Simulation summary

the aqueous cleavage of the Ge-Si bond of Ge(OSiH3)(SiH3)2-SiH3 (a cluster model of SiGe under its native oxide) by HF, 3 further explicit waters, etchant at 1 mol/L, direct path with no adduct / ωB97M-V/SMD//B3LYP-D4 (remark: this method missed its lab check; ωB97M-V's barriers for Ge and SiGe are far above those from measured etch rates) / gas-phase electronic term ΔE‡_gas of the Gibbs energy of activation at 25 °C: 137.0 kJ mol⁻¹ / continuum solvation contribution to ΔG‡ at 25 °C: -31.0 kJ mol⁻¹ / zero-point correction to the Gibbs free energy barrier at 25 °C: -3.6 kJ mol⁻¹ / thermal enthalpy term in the activation free energy at 25 °C: 1.1 kJ mol⁻¹ / entropic component of the activation free energy (−TΔS, 25 °C): 50.0 kJ mol⁻¹